When an adlayer of C6H6 on Si-terminated tetragonal MoSi2(112) (1.24 nm² cell) is calculated with optB88-vdW//rev-vdW-DF2 (remark: not checked against measurements), the ΔE_ads per adsorbate (mean, 0.8 nm^-2, negative = exothermic) is -0.87 eV and the ΔE_ads per adsorbate (mean, 1.6 nm^-2, negative = exothermic) is -0.77 eV.

When the molybdenum (110) surface with adsorbed CO (slab area 1.12 × 10⁻¹⁴ cm² per cell) is calculated with r²SCAN+rVV10//rev-vdW-DF2, the ΔE_ads per adsorbate (mean, 12.5 nm^-2, negative = exothermic) is -1.84 eV and the ΔE_ads per adsorbate (mean, 14.3 nm^-2, negative = exothermic) is -1.80 eV.

We ran r²SCAN+rVV10//rev-vdW-DF2 on the NO adlayer on the Sc/Si-terminated ScSi(010) surface (c < a < b) (slab area 1.16 × 10⁻¹⁴ cm² per cell) (remark: not checked against measurements; the surface itself rearranges; at best metastable in rev-vdW-DF2; the program warned about an electronic state; may be far too high, as forms that rebuild the surface were set aside) and found that its ΔE_ads per adsorbate (mean, 8.6 nm^-2, negative = exothermic) is -3.43 eV.

We ran RPBE//rev-vdW-DF2 on Ru(10-15) carrying a 1,3-cyclohexadiene adlayer (1.69 nm² cell, chd: 1,3-cyclohexadiene) (remark: not checked against measurements) and found that its ΔE_ads per adsorbate (mean, 0.6 nm^-2, negative = exothermic) is -1.61 eV, its ΔE_ads per adsorbate (mean, 1.2 nm^-2, negative = exothermic) is -1.49 eV, its ΔE_ads per adsorbate (mean, 1.8 nm^-2, negative = exothermic) is -1.38 eV, its ΔE_ads per adsorbate (mean, 2.4 nm^-2, negative = exothermic) is -1.18 eV and its ΔE_ads per adsorbate (mean, 3.0 nm^-2, negative = exothermic) is -0.54 eV.

We ran optB88-vdW//rev-vdW-DF2 on an adlayer of CH3 on Mo/N-terminated β-Mo2N(001) (1.08 nm² cell) (remark: not checked against measurements) and found that its ΔE_ads per adsorbate (mean, 9.3 nm^-2, negative = exothermic) is -2.11 eV and its ΔE_ads per adsorbate (mean, 11.1 nm^-2, negative = exothermic) is -1.76 eV.

When the rhodium (111) surface with adsorbed CH2CHCHCH2 (slab area 1.01 × 10⁻¹⁴ cm² per cell) is calculated with rev-vdW-DF2 (remark: at best metastable in rev-vdW-DF2; a forced packing, past saturation), the ΔE_ads per adsorbate (mean, 5.0 nm^-2, negative = exothermic) is -0.82 eV.

When an adsorption layer of NO on the (210) facet of TiSi (silicon termination, cell edges b < c < a) (slab area 0.97 × 10⁻¹⁴ cm² per cell) is calculated with r²SCAN+rVV10//rev-vdW-DF2 (remark: not checked against measurements; the surface itself rearranges; at best metastable in rev-vdW-DF2; lies above a mixture of thinner and denser layers in rev-vdW-DF2; may be too high, as it was run without spin), the ΔE_ads per adsorbate (mean, 8.2 nm^-2, negative = exothermic) is -2.46 eV.

We ran r²SCAN+rVV10//rev-vdW-DF2 on NO-covered Si-terminated NbSi2(10-12) (slab area 1.53 × 10⁻¹⁴ cm² per cell) (remark: not checked against measurements; the surface itself rearranges; at best metastable in rev-vdW-DF2) and found that its ΔE_ads per adsorbate (mean, 10.4 nm^-2, negative = exothermic) is -1.97 eV.